{"compound": "palladium silver hydride Pd2AgH2", "space_group": "#164", "method": "isotropic Eliashberg theory in r2SCAN", "superconducting critical temperature Tc from the isotropic Eliashberg equations [K]": 1.1}
{"compound": "AuCu3-type Pd3Mg", "method": "isotropic Eliashberg theory in PBEsol", "superconducting critical temperature Tc from the isotropic Eliashberg equations [K]": 0.0}
{"compound": "lithium cobalt hydride Li2CoH4", "space_group": "#139", "method": "isotropic Eliashberg theory in PBEsol", "superconducting critical temperature Tc from the isotropic Eliashberg equations [K]": 0.0}
{"compound": "Li2BaAg2Bi2", "space_group": "R-3m", "method": "isotropic Eliashberg theory in PBEsol", "superconducting critical temperature Tc from the isotropic Eliashberg equations [K]": 0.0}
{"compound": "niobium selenide Nb2Se", "space_group": "#129", "method": "isotropic Eliashberg theory in r2SCAN", "superconducting critical temperature Tc from the isotropic Eliashberg equations [K]": 6.7}
{"compound": "zirconium titanium aluminum hydride Zr2TiAlH", "space_group": "#123", "method": "isotropic Eliashberg theory in PBEsol", "superconducting critical temperature Tc from the isotropic Eliashberg equations [K]": 3.1}
{"compound": "NaInSn6 intermetallic", "space_group": "#225", "method": "isotropic Eliashberg theory in PBEsol", "superconducting critical temperature Tc from the isotropic Eliashberg equations [K]": 7.3}
{"compound": "B2 AgYb", "method": "isotropic Eliashberg theory in PBEsol", "superconducting critical temperature Tc from the isotropic Eliashberg equations [K]": 0.0}